Q: What does DFT-HSE06 give for extra O atom at an interstitial site near the SiO2/Si3N4 interface (0.5 Å into the amorphous SiO2 from interface 2, bonded to 2 Si at charge +2, bonded to 2 Si at charge -2) (remark: one site in one model; includes a wider rearrangement of the stack; this method missed its lab check; includes rebonding)?
A: The vertical charge transition level above the VBM of amorphous Si3N4 (charge +1 → 0) is 2.46 eV, the E_rel (q: +1 → 0, after the vertical transition) is 1.26 eV and the configuration-coordinate difference ΔQ between the +1 and 0 charge states is 13.3 amu^½ Å.

Task: estimate the r²SCAN+rVV10 result for Ti(NMe2)4 adsorbed on bare β-Si3N4(0001) (coverage 0.67 per nm², intact) (remark: not checked against measurements; the surface is metastable, as it has a lower form; at best metastable, as a reacted form is lower in r2SCAN+rVV10).
Answer: binding energy to the surface (negative if bound) -5.85 eV

Task: estimate the r²SCAN on r²SCAN+rVV10 geometries result for the reaction Si-N + HCl → Si-Cl + H-N of one molecule with one Si-N bond in a-Si4O5N2 (at one 1.62 Å bond picked for a low transition state, with the attacked Si bonded to 4 N, and the leaving N to 2 Si at an angle of 142° to the bond) (remark: not checked against measurements; a learned potential made the glass).
Answer: energy of the pre-reaction complex relative to the gas-phase molecule and the bare glass -0.15 eV

Q: What does r²SCAN+rVV10 give for a C atom (bonded to 3 H and Pt; C-Pt 2.06 Å; one of 2 alike) of intact adsorbed Pt(MeCp)Me3 on bare GaAs(110) (coverage 0.74 per nm²) (remark: partly dissociated, with a bond stretched by over 18%)?
A: The C–H bond length is 1.09 angstrom and the z − z(top heavy atom of the adsorbate-free surface) is 4.2 angstrom.

Q: What does DFT-PBEsol give for the bcc W(110) / about 5 Å of melt-quenched TiN / bcc W(110) junction (the lowest in energy of 3 small samples, listed from the bottom up, close-packed rows parallel) (remark: the same calculation in r2SCAN missed its lab check; a learned potential made the glass; the film has reacted with the leads)?
A: The rigid work of separation at the weakest rigid cut is 5.39 J m⁻², the relaxed separation work at the cut weakest under rigid separation is 4.18 J m⁻², the rigid work of separation between the lower W and the TiN is 6.76 J m⁻² and the rigid W_sep between the TiN and the upper W is 6.10 J m⁻².

Q: What does r²SCAN+rVV10 give for the band of the bend of OH bonded to Si (mixed with the Si-O stretch of OH bonded to Si; the lower in wavenumber of 2 such; 2 modes per cell) at the reacting site after the step O-H* + (O)2Hf(C5H5)(NMe2)* → (O)3Hf(C5H5)* + HNMe2 (earlier: HfCp(NMe2)3 binds at O-H and loses NMe2 as HNMe2, then the grafted group loses NMe2 as HNMe2 to another O-H) on a-SiO2 (4.1 OH/nm²) (1.5 nm² cell) (remark: one small patch, and a learned potential made the glass; the product may have lower forms)?
A: The assigned motion's contribution to the vibrational band is 54 %.

Task: estimate the PBEsol + non-self-consistent spin-orbit coupling on rescaled r²SCAN geometries result for a free-standing 0.62 nm diameter [100] nanowire of TaC (Fm-3m) (12 atoms per repeat, as Ta6C6, 300 K, current along the wire) (remark: not checked against measurements).
Answer: ballistic conductance G_b 3.91 G₀, ballistic electrical conductance divided by cross-section area 1.02 ×10¹⁵ S/m², per-area ballistic conductance ratio (G/A)/(G/A)_bulk 1.08 and conductivity ratio σ/σ_bulk assuming equal, constant relaxation times 0.633

Task: estimate the PBEsol on HSE06 geometries result for In on P's site in zinc-blende InP (F-43m) (charge -1, spin 1/2, about Cs symmetry, nucleus: In with 3 P at 2.58 Å and 1 In at 2.63 Å, 2.63 Å from the atom with the most spin) (remark: the isotropic part lacks core polarization).
Answer: A_iso(¹¹⁵In) -92.8 MHz and b(¹¹⁵In) (A∥ = a + 2b) 0.69 MHz

Task: estimate the r²SCAN+rVV10 result for sphalerite-structure GaN:(Zn,Sn) with 8.33 at.% Zn and 8.33 at.% Sn relative to all cations (stress-free, one quasi-random Ga40Zn4Sn4N48 cell) (remark: not checked against measurements).
Answer: total energy relative to the wurtzite structure -1.0 meV per formula unit

Task: estimate the ωB97M-V/SMD//B3LYP-D4 result for transition state 3 along the aqueous-phase H2O2 oxidation pathway of the Ga-As bond in cluster Ga(OH)2(H2O)-AsH2, representing GaAs (1 further explicit water, etchant at 1 mol/L, multistep oxidation; at this point: As-O forms, Ga-As breaks, O-O breaks and H transfer) (remark: probably too high, as this functional overestimates saddles with a long O-O bond).
Answer: Ga(central)–As(leaving) Wiberg index 0.22, charge of the central Ga in Knizia's intrinsic atomic orbital scheme 1.30 e and q_IAO(leaving As) 0.44 e

Q: What does HSE06 (relaxed in HSE06) + transition-state theory with r²SCAN prefactors give for the V_O+H complex in a-InSiO with In:Si = 5:1 (mean over sites) (remark: a learned potential made the glass; not checked against measurements; in r2SCAN it would probably ionise first at some sites)?
A: The log10(rate/s⁻¹) at T = 100 °C, metal-bound H hopping to another metal by the lowest-barrier path, charge +1 is -4.9, the log10(rate/s⁻¹) at T = 250 °C, metal-bound H hopping to another metal by the lowest-barrier path, charge +1 is 0.3 and the log10(rate/s⁻¹) at T = 400 °C, metal-bound H hopping to another metal by the lowest-barrier path, charge +1 is 3.2.

Q: What does a collision-limit estimate on CCSD(T)//PBE0-D3(BJ) give for the gas-phase reaction Ru(CO)4 → Ru(CO)3 + CO (remark: not checked against measurements)?
A: The log₁₀ of the upper-bound high-pressure-limit rate coefficient in s⁻¹ at 200 °C is 0.2.

Task: estimate the r²SCAN+rVV10 on r²SCAN geometries result for (100) cleavage with Fe replacing Ti atoms at the fracture plane in cubic titanium mononitride (Fm-3m, cubic) (2.79 Fe per nm² or 1 per 4 primitive cells of the plane, neutral cell, cut between atomic planes 2.12 Å apart, with Ti and N outermost on both sides) (remark: not checked against measurements).
Answer: rigid ΔW_sep per Fe atom (doped minus pure crystal) -0.23 eV, ideal cleavage strength (rigid separation, estimated at the opening where the r2SCAN stress peaks) 32.8 GPa and peak traction change Δσ_max/σ_max,0 relative to the pure crystal (estimated at the r²SCAN peak opening) -3.4 %

Q: What does ωB97X-D3(BJ) give for gaseous Se(NEtMe)2⁺ (doublet, cation of: bis(ethylmethylamido)selenium) (remark: the ion is at best metastable)?
A: The min. Se-N distance (centre to ligand) is 1.748 angstrom, the longest Se–N distance from the central atom to a ligand is 1.806 angstrom and the angle N-Se-N is 105 °.

Q: What does DFT-r2SCAN give for an O atom (bonded to 2 Ga and 1 Zn; 3.67 Å from the defect) at interstitial H (charge +1; as a hydroxyl; nearest metals Zn at 2.4 Å, Ga at 2.5 Å, Ga at 2.8 Å, Ga at 2.8 Å and Ga at 2.9 Å) in amorphous ternary oxide containing gallium and zinc in a mole ratio of 2 to 1 (remark: such values missed their lab check; a learned potential made the glass; includes a lasting rearrangement of the glass)?
A: The ¹⁷O NMR quadrupolar coupling parameter C_Q is -5.21 MHz and the η_Q is 0.59.

Task: estimate the RPBE result for a single Cu adatom on Al(111) with Mn in a quarter of its top layer (remark: the same calculation in r2SCAN+rVV10 missed its lab check on metal adatoms; the adatom is metastable, as it's lower once it enters or rearranges the surface; the adatom is partly embedded, or the surface buckles under it; the added element's arrangement is assumed).
Answer: energy of adsorption from the free atom (negative for stable adsorption) -2.636 eV